First-principles data

PBEsol on HSE06 geometries gives an Ag substitutional on In in c-indium oxide (charge -1, spin 1/2, on the In site with 6 O at a mean 2.19 Å, about C2 symmetry, nucleus: O with 1 Ag at 2.12 Å and 3 In at 2.15 to 2.20 Å, 2.12 Å from the atom with the most spin, mean of 2 alike) (remark: the sign means little, as η is near 1) a ¹⁷O quadrupole coupling constant of -1.99 MHz.
r²SCAN on HSE06 geometries predicts that an Y monovacancy neighboring a F substitutional on O in cubic yttrium oxide (No. 206) (charge -1, spin 1/2, on the Y site with 6 O at a mean 2.28 Å, about C1 symmetry, nucleus: O with 4 Y at 2.27 to 2.37 Å, 2.76 Å from the atom with the most spin) (remark: this charge is never the stable one) has a ¹⁷O quadrupole coupling constant of -0.78 MHz and a ∫(ρ↑ − ρ↓) dV over the atom's Voronoi cell of 0.062 electrons.
r²SCAN on HSE06 geometries gives Mg on Hf's site next to N on O's site in HfO2 (Pca21) (charge +2, spin 1/2, on the O site with 3 Hf at a mean 2.10 Å, about C1 symmetry, nucleus: O with 4 Hf at 2.12 to 2.28 Å, 2.55 Å from the atom with the most spin) (remark: the electron may be partly the host's own) a ¹⁷O quadrupole coupling constant of -1.44 MHz and a ∫(ρ↑ − ρ↓) dV over the atom's Voronoi cell of 0.017 electrons.
PBEsol on HSE06 geometries gives a Fe substitutional on Ga neighboring an Al substitutional on Ga in beta-gallium oxide (charge +1, spin 2, on the Ga site with 6 O at a mean 2.00 Å and the Ga site with 6 O at a mean 2.00 Å, about C1 symmetry, nucleus: O with 1 Fe at 1.86 Å, 1 Ga at 1.90 Å and 1 Al at 1.99 Å, 1.86 Å from the atom with the most spin) (remark: the ground state is unsure; the sign means little, as η is near 1) a ¹⁷O quadrupole coupling constant of 4.44 MHz.
r²SCAN on HSE06 geometries gives S on O's site in alpha-Al2O3 (R-3c) (charge +1, spin 1/2, about C2 symmetry, nucleus: O with 4 Al at 1.83 to 1.98 Å, 2.91 Å from the atom with the most spin, mean of 2 alike) (remark: this charge is never the stable one; the sign means little, as η is near 1) a ¹⁷O quadrupole coupling constant of 2.33 MHz.
r²SCAN on HSE06 geometries predicts that a Co substitutional on Zr in monoclinic zirconia (No. 14) (charge +1, spin 2, about C1 symmetry, nucleus: O with 1 Co at 2.19 Å and 2 Zr at 2.25 to 2.28 Å, 2.19 Å from the atom with the most spin) (remark: a lower, rearranged state exists; the ground state is unsure) has a ¹⁷O quadrupole coupling constant of -13.6 MHz and a ∫(ρ↑ − ρ↓) dV over the atom's Voronoi cell of 0.916 electrons.
DD-PBE0 on HSE06 geometries predicts that a N substitutional on O neighboring a Li substitutional on Mg in B1 magnesium oxide (charge +1, spin 1/2, about C1 symmetry, nucleus: O with 6 Mg at 2.09 to 2.16 Å, 2.77 Å from the atom with the most spin) (remark: this charge is never the stable one; the sign means little, as η is near 1) has a ¹⁷O quadrupole coupling constant of -0.73 MHz.
r²SCAN on HSE06 geometries gives a Sn substitutional on Si neighboring a P substitutional on Si in quartz (silica) (No. 154) (charge 0, spin 1/2, about C1 symmetry, nucleus: O with 1 Si at 1.59 Å and 1 Sn at 1.96 Å, 1.96 Å from the atom with the most spin) a ¹⁷O quadrupole coupling constant of -4.70 MHz and a ∫(ρ↑ − ρ↓) dV over the atom's Voronoi cell of 0.053 electrons.
r²SCAN on HSE06 geometries predicts that a H interstitial in zirconium silicate (ZrSiO<sub>4</sub>) (No. 141) (charge 0, spin 1/2, about C1 symmetry, nucleus: O with 1 Si at 1.64 Å and 2 Zr at 2.19 to 2.31 Å, 4.02 Å from the atom with the most spin) (remark: this charge is never the stable one) has a ¹⁷O quadrupole coupling constant of -2.35 MHz and a ∫(ρ↑ − ρ↓) dV over the atom's Voronoi cell of 0.002 electrons.
r²SCAN on HSE06 geometries predicts that a H interstitial neighboring a Si substitutional on Hf in ordered Hf<sub>0.5</sub>Zr<sub>0.5</sub>O<sub>2</sub> (No. 7) (polar orthorhombic phase, Hf and Zr in alternate (001) planes, charge 0, spin 1/2, about C1 symmetry, nucleus: O with 1 Si at 1.64 Å, 1 Hf at 2.21 Å and 1 Zr at 2.22 Å, 1.64 Å from the atom with the most spin) (remark: this charge is never the stable one; the sign means little, as η is near 1) has a ¹⁷O quadrupole coupling constant of -2.77 MHz.
r²SCAN on HSE06 geometries predicts that a Zr substitutional on La neighboring a Si substitutional on La in hexagonal lanthanum oxide (No. 164) (charge +1, spin 1/2, about Cs symmetry, nucleus: O with 5 La at 2.45 to 2.89 Å, 3.31 Å from the atom with the most spin, mean of 2 alike) (remark: this charge is never the stable one) has a ¹⁷O quadrupole coupling constant of 0.84 MHz and a ∫(ρ↑ − ρ↓) dV over the atom's Voronoi cell of 0.016 electrons.
r²SCAN on HSE06 geometries gives a Rh substitutional on Ti in rutile titanium dioxide (charge 0, spin 1/2, about C2h symmetry, nucleus: O with 3 Ti at 1.94 to 1.98 Å, 4.08 Å from the atom with the most spin, mean of 4 alike, the lower in isotropic coupling's size of 2 such) a ¹⁷O quadrupole coupling constant of 1.36 MHz and a ∫(ρ↑ − ρ↓) dV over the atom's Voronoi cell of 0.004 electrons.
DD-PBE0 on HSE06 geometries gives an Y substitutional on Hf neighboring an Y substitutional on Hf in hafnium silicate (HfSiO<sub>4</sub>) (No. 141) (charge 0, spin 1, about C2h symmetry, nucleus: O with 1 Si at 1.61 Å, 1 Y at 2.20 Å and 1 Hf at 2.23 Å, 2.91 Å from the atom with the most spin, mean of 4 alike) (remark: the sign means little, as η is near 1) a ¹⁷O quadrupole coupling constant of 2.39 MHz.
r²SCAN on HSE06 geometries gives an Y substitutional on Ge in rutile germanium dioxide (No. 136) (charge 0, spin 1/2, about Cs symmetry, nucleus: O with 2 Ge at 1.93 to 1.96 Å and 1 Y at 2.30 Å, with the most spin) a ¹⁷O quadrupole coupling constant of -5.10 MHz and a ∫(ρ↑ − ρ↓) dV over the atom's Voronoi cell of 0.491 electrons.